Calculated properties

crystal & space group & theory & result \\
\hline
Ti3O & R-3c, #167 & LDA & average DOS within approximately ±0.4 eV of the Fermi level 0.776 states/eV per atom \\
BaSrLa2Ag8 & Immm & PBEsol & average DOS within approximately ±0.4 eV of the Fermi level 0.629 states/eV per atom; G_VRH 16.29 GPa; isotropic Young's modulus in the Voigt–Reuss–Hill (VRH) scheme 43.83 GPa; ν (Hill average) 0.345; longitudinal sound velocity v_l (polycrystalline) 3.048 km s⁻¹; isotropic aggregate V_S 1.482 km s⁻¹ \\